Simulation summary

PBEsol gives the (010) surface of MgZn3O4 (Amm2) (11.7 Å film) a CBM depth below vacuum of 5.88 eV.